Computed values

According to DFT (r2SCAN), La interstitial at the perfect screw (0°) dislocation in Si (silicon) (space group No. 227) (Burgers vector 1/2⟨110⟩, line along ⟨110⟩, core structure: glide set, reconstructed with a double period, one defect per 15.4 Å of line) (remark: this method missed its lab check; the clean core has a lower form, which was corrected for) has a defect–dislocation interaction energy at defect charge q = +1, with attraction counted as positive of 3.49 eV and a defect–dislocation interaction energy at defect charge q = 0, with attraction counted as positive of 3.50 eV.
According to HSE06 on r2SCAN geometries, interstitial Ag at the Cd core of the 30° Shockley partial in CdTe (space group F-43m) (Burgers vector 1/6⟨112⟩, line along ⟨110⟩, glide plane (111), core structure: glide set, unreconstructed, one defect per 18.5 Å of line) (remark: the same calculation in r2SCAN missed its lab check in Si; includes the potential of a charged line, which depends on the cell) has an Eb to the dislocation (Eb > 0 attractive), EF − E_VBM = 0.38 eV of -0.18 eV and an Eb to the dislocation (Eb > 0 attractive), EF − E_VBM = 1.46 eV of 0.62 eV.
At the DFT (r2SCAN) level, interstitial Li at the core of the pure-edge Lomer dislocation with P core atoms in GaP (gallium(III) phosphide) (space group No. 216) (Burgers vector 1/2⟨110⟩, line along ⟨110⟩, glide plane (001), core structure: 5/7 ring, one defect per 15.4 Å of line) (remark: this method missed its lab check in Si; may be much too strong, as the cell's other dislocations add to the shear; the core shifts or is rebuilt, so it depends on the defects' spacing; includes the potential of a charged line, which depends on the cell; the crystal between the cell's cores is strongly sheared) shows a defect–dislocation interaction energy at defect charge q = +1, with attraction counted as positive of -0.07 eV.
At the r2SCAN on PBEsol geometries level, Ta-site Re impurity at the mixed dislocation (b = 1/2⟨111⟩, character angle 71°) in Ta (tantalum metal) (space group No. 229) (b = 1/2⟨111⟩, line direction ⟨111⟩, slip plane (110), defect spacing of 8.5 Å along the line) (remark: this method missed its lab check) shows a defect–dislocation binding energy, positive for attraction of 0.10 eV.
According to HSE06 on r2SCAN geometries, Sc substituting for Al at a mixed (a+c) threading dislocation in AlN (aluminum nitride) (space group No. 186) (Burgers vector b = 1/3⟨11-23⟩, ξ ∥ [0001], glide plane (11̄00), most stable core structure found, defect spacing of 10.0 Å along the dislocation line) (remark: the same calculation in r2SCAN missed its lab check in Si; may not be converged with the cell's size) has a defect–dislocation interaction energy at defect charge q = 0, with attraction counted as positive of 1.46 eV.
According to HSE06 on r2SCAN geometries, N on Ge's site at the 90° Shockley partial in Ge (space group Fd-3m) (Burgers vector 1/6⟨112⟩, line along ⟨110⟩, glide plane (111), core structure: glide set, with the double-period reconstruction, one defect per 16.1 Å of line) (remark: the same calculation in r2SCAN missed its lab check in Si; an electronic state is unsure) has an Eb to the dislocation (Eb > 0 attractive), EF − E_VBM = 0.04 eV of 1.08 eV and an Eb to the dislocation (Eb > 0 attractive), EF − E_VBM = 0.61 eV of 1.35 eV.
According to DFT (r2SCAN), beryllium on the aluminum sublattice at the Al-core 90° Shockley partial dislocation in AlAs (aluminum arsenide) (space group No. 216) (Burgers vector 1/6⟨112⟩, line along ⟨110⟩, glide plane (111), core structure: glide set, with the double-period reconstruction, one defect per 16.1 Å of line) (remark: this method missed its lab check in Si; includes the potential of a charged line, which depends on the cell) has a segregation energy from the bulk (charge state -1) to the dislocation core (charge state +1), Fermi level at mid-gap, sign chosen so that positive means attraction of 0.70 eV and a defect–dislocation interaction energy at defect charge q = -1, with attraction counted as positive of -0.26 eV.
According to HSE06 on r2SCAN geometries, Zn substituting for Ga at a mixed (a+c) threading dislocation in GaN (gallium(III) nitride) (space group No. 186) (Burgers vector b = 1/3⟨11-23⟩, ξ ∥ [0001], glide plane (11̄00), most stable core structure found, defect spacing of 10.4 Å along the dislocation line) (remark: the same calculation in r2SCAN missed its lab check in Si; may not be converged with the cell's size) has a defect–dislocation interaction energy at defect charge q = -1, with attraction counted as positive of 0.78 eV, a defect–dislocation interaction energy at defect charge q = +1, with attraction counted as positive of 3.13 eV and a defect–dislocation interaction energy at defect charge q = 0, with attraction counted as positive of 1.84 eV.